- initially bare Cu(111), then modified (added O: 4.6 per nm²), recoil ejection of CuO from the surface, kick along the outward normal to the group CuO as a whole with ligands that it shared with its neighbours, which has 9 Cu-Cu and 2 O-Cu bonds to the surface and whose Cu lies 1.10 Å below the highest atom, 0.66 nm² cell at 0 K, one trajectory after a recoil of 7.869 eV: r²SCAN molecular dynamics magnetic moment summed over the atomic spheres of the CuO at 13.34 fs 0.00 μB, magnetic moment summed over the atomic spheres of the CuO at 26.01 fs 0.00 μB, magnetic moment summed over the atomic spheres of the CuO at 41.71 fs 0.00 μB, magnetic moment summed over the atomic spheres of the CuO at 61.47 fs 0.00 μB, magnetic moment summed over the atomic spheres of the CuO at 81.3 fs 0.00 μB, magnetic moment summed over the atomic spheres of the CuO at 99.22 fs 0.00 μB